Simulation summary

Crystal, Space group, Theory, Remark, "E_mix (ref. CdIn2GeSbAs3 and CdAl2GeSbAs3, both Cm) [meV/atom]"
InAlCdGeSbAs3, "P1, #1", r2SCAN0, doubtful: it includes the strain energy of another functional's geometry, -2.155